Computed values

Q: What does r²SCAN+rVV10 give for RuO4 on amorphous Al2O3 with fluorine at 7.2 per nm² (molecularly adsorbed at 0.90 per nm²) (remark: one small patch, and a learned potential made the glass; the surface is metastable, as it has a lower form)?
A: The net Bader charge on the adsorbate is -0.02 e and the vacuum level shift on adsorption is -0.74 eV.

Q: What does transition-state theory on ωB97M-V//r²SCAN+rVV10 give for the reaction OH* + CF3COOH → O2CCF3* + H2O (surface group's replacement) on a-SiO2 surface, OH coverage 4.1 nm⁻² (lateral cell area of 1.45 nm²) (remark: not checked against measurements; one patch of a glass that a learned potential made)?
A: The log10 of the rate of crossing the barrier in s⁻¹ (from the gas at 1 Torr, per free site, 200 °C) is -3.3, the log10 of the rate of crossing the barrier in s⁻¹ (from the gas at 1 Torr, per free site, 300 °C) is -2.9, the log10 of the rate of crossing the barrier in s⁻¹ (from the gas at 1 Torr, per free site, 400 °C) is -2.6, the log10 of the rate constant of crossing the barrier in s⁻¹ (from the adsorbed state, 100 °C) is -4.2, the log10 of the rate constant of crossing the barrier in s⁻¹ (from the adsorbed state, 200 °C) is -1.0 and the log10 of the rate constant of crossing the barrier in s⁻¹ (from the adsorbed state, 300 °C) is 1.1.

Q: What does r²SCAN+rVV10 give for polar orthorhombic (Pca21) ZrO2 with Ba on 3.12% of the cation sites and Nb on 6.25% of the cation sites (zero external stress, one Zr29Nb2BaO64 SQS supercell, one domain, index 1 for the long axis and 3 for the polar axis, pointing along P relative to fluorite) (remark: not checked against measurements)?
A: The elastic constant C11 is 337 GPa, the elastic constant C22 is 362 GPa, the elastic constant C33 is 338 GPa, the elastic constant C23 is 119 GPa, the elastic constant C13 is 96 GPa and the elastic constant C12 is 133 GPa.

Task: estimate the HSE06 on r²SCAN geometries result for an O atom (bonded to 2 In and 2 Zn; 3.86 Å from the defect) at an O vacancy (charge 0; the missing O was bonded to 4 Zn; nearest metals Zn at 1.7 Å, Zn at 1.9 Å, Zn at 1.9 Å, Zn at 3.0 Å and In at 3.4 Å) in non-crystalline In–Ga–Zn oxide with [In]:[Ga]:[Zn] = 1:1:4 (remark: such values missed their lab check; a learned potential made the glass).
Answer: quadrupole coupling C_Q of ¹⁷O -3.01 MHz

Task: estimate the r²SCAN+rVV10 result for tetragonal (P42/nmc) HfO2 with Y on 6.25% of the cation sites and compensating vacancies on 1.56% of the O sites (clamped to the polar phase's (001) plane at -2% biaxial strain, in its own lowest orientation, one quasi-random Hf30Y2O63 cell).
Answer: density 10.470 g/cm³ and effective polar phonon frequency 217 cm-1

Task: estimate the DFT-r2SCAN result for an O atom (bonded to 1 In, 1 Ga and 1 Zn; 3.61 Å from the defect) at an O vacancy (charge 0; the missing O was bonded to 2 In and 1 Ga; nearest metals Ga at 1.6 Å, In at 1.8 Å, In at 1.9 Å, In at 3.1 Å and Ga at 3.3 Å) in non-crystalline In–Ga–Zn oxide with [In]:[Ga]:[Zn] = 4:2:3 (remark: not checked against measurements; a learned potential made the glass; with the core hole its sign may differ).
Answer: initial-state O 1s binding-energy shift (relative to its element's mean in the defect-free film) -0.39 eV and initial-state O 1s binding-energy shift (relative to the same atom without the defect) -0.09 eV

Q: What does detailed balance with unit sticking on r²SCAN+rVV10//rev-vdW-DF2 give for SiH3N(CH3)2 on the Mo/Si-terminated (110) surface of tetragonal MoSi2 (remark: the same calculation in rev-vdW-DF2 missed its lab check on binding energies; some starts fell apart, so it may be short-lived)?
A: The log10 of the desorption rate constant in s⁻¹ (200 °C) is -1.6, the log10 of the desorption rate constant in s⁻¹ (300 °C) is 1.8 and the log10 of the desorption rate constant in s⁻¹ (400 °C) is 4.2.

Q: What does HSE06 on r²SCAN+rVV10 geometries give for monoclinic ZrO2, space group P21/c, with Ti substituted on 25% of the cation sublattice (zero stress, one Zr24Ti8O64 special quasirandom structure (SQS)) (remark: not checked against measurements)?
A: The calculated band gap (counting any defect levels) is 4.37 eV.

Task: estimate the DFT-HSE06 result for the F-H pair (F_{O}–H_{i}) in orthorhombic hafnium oxide (Pca2_1) (ground-state structure at each charge state q) (remark: not checked against measurements).
Answer: lowest principal value of the elastic dipole (positive if it expands the crystal) (charge -2, Fermi level at the valence band top) 1.7 eV, middle principal value of the elastic dipole (positive if it expands the crystal) (charge -2, Fermi level at the valence band top) 9.7 eV and highest principal value of the elastic dipole (positive if it expands the crystal) (charge -2, Fermi level at the valence band top) 19.0 eV

Q: What does RPBE//rev-vdW-DF2 give for dissociation of adsorbed CH3N(CH2)CHCHN(CH2)CH3 into adsorbed CH3N(CH2)CHCHN(CH2)CH2 and an adsorbed H atom on Ni-terminated δ-Ni2Si(100) (axes b < a < c)?
A: The activation barrier from the adsorbed reactant is 1.22 eV.

Q: What does ωB97M-V/SMD//B3LYP-D4 with no outer waters give for the aqueous equilibrium [Ti(H3SiO4)(OH)3(H2O)2] + H4SiO4 ⇌ [TiO(H3SiO4)2(H2O)3] + H2O (ligand, in any protonation state: silicate) (remark: not checked against measurements, and ωB97M-V/SMD's mean absolute error on binding constants is 8.1 log units)?
A: The log10 of the equilibrium constant at 25 °C is 0.6 and the standard Gibbs energy of reaction at 25 °C is -3.2 kJ/mol.

Q: What does PBE0-D3(BJ) give for gaseous Al(CH3)3?
A: The Al-C distance (centre to ligand) is 1.957 Å, the intrinsic atomic orbital charge on the central Al is 1.19 e and the Bader charge on the central Al is 2.30 e.